Simulation summary

Compound, Symmetry, Case, Theory, Remark, Substitution energy [eV]
tetragonal LiLaSb2, "P4/nmm, No. 129", "Ca(La), sublattice concentration 1/8", GGA-PBEsol, -, 1.23
In5P4As, Cm, "Ge substituting for P (site 3 of 4), 1 in 12", rSCAN, doubtful: it includes the strain energy of another functional's geometry, 1.54
trigonal Ga4Al2As5Sb, "P3m1, No. 156", "Ge(As) (site 2 of 5), sublattice concentration 1/15", GGA-PBEsol, doubtful: it includes the strain energy of another functional's geometry, 1.29
orthorhombic GaN, "Cmc2_1, No. 36", "Mg(Ga), 1-in-16 doping, with -1.2% equibiaxial strain parallel to (11-20)", LDA, doubtful: it includes the strain energy of another functional's geometry, 1.21